orthorhombic PbSn3Te2Se2 (Cmmm, #65); Hartree-Fock (remark: doubtful: it includes the strain energy of another functional's geometry); mixing enthalpy with respect to Cmmm PbSn3Te4 and Cmmm PbSn3Se4: 43.52 meV/atom